First-principles data

[DFT-r2SCAN] SrUO4 [R-3m], at 300 K: a-axis κ_ph within one 100 nm crystallite = 6.1 W/m·K, κ_L ∥ b (within one 100 nm grain) = 6.1 W/m·K, c-axis lattice thermal conductivity of a single 100 nm grain = 5.2 W/m·K
[DFT-r2SCAN] tetragonal La1 O1 Sb1 Zn1 [No. 129], 300 K: a-axis κ_ph within one 100 nm crystallite = 3.6 W/m·K, κ_L ∥ b (within one 100 nm grain) = 3.6 W/m·K, c-axis lattice thermal conductivity of a single 100 nm grain = 0.93 W/m·K